DFT results

DFT-PBEsol predicts that copper tin oxide (Cu<sub>2</sub>SnO<sub>2</sub>) (C2/c, no. 15) (remark: without LO-TO splitting) has a highest-frequency Γ mode without LO–TO splitting of 577 cm^-1.
BEEF-vdW predicts that Se (C2/m, no. 12) (remark: without LO-TO splitting) has a highest-frequency Γ mode without LO–TO splitting of 373 cm^-1. As measured, Se (trigonal, P3121) has a highest zone-centre phonon of 237 cm⁻¹ (A1 Raman).
DFT (LDA) gives intermetallic Ni<sub>3</sub>Al (Fm-3m, no. 225) (remark: without LO-TO splitting) a highest-frequency Γ mode without LO–TO splitting of 341 cm^-1.
DFT-PBEsol predicts that Y<sub>3</sub>AlGeO<sub>8</sub> (Cm, no. 8) (remark: without LO-TO splitting) has a highest-frequency Γ mode without LO–TO splitting of 714 cm^-1.
DFT (r2SCAN) predicts that calcium iridium gallium nitride (Ca<sub>2</sub>IrGaN) (P4/mmm, no. 123) (remark: without LO-TO splitting) has a highest-frequency Γ mode without LO–TO splitting of 820 cm^-1.
MACE-MPA-0 (machine-learned potential) gives magnesium mercury zinc sulfide (Mg<sub>2</sub>Hg<sub>2</sub>ZnS<sub>5</sub>) (R3m, no. 160) (remark: without LO-TO splitting) a highest-frequency Γ mode without LO–TO splitting of 356 cm^-1.
DFT (r2SCAN) gives BeHgZn2S4 (I-42m) (remark: without LO-TO splitting) a highest-frequency Γ mode without LO–TO splitting of 531 cm^-1.
hybrid DFT (HSE06) gives zirconium vanadium silicide (ZrVSi) (P4/nmm, no. 129) (remark: without LO-TO splitting) a highest-frequency Γ mode without LO–TO splitting of 390 cm^-1.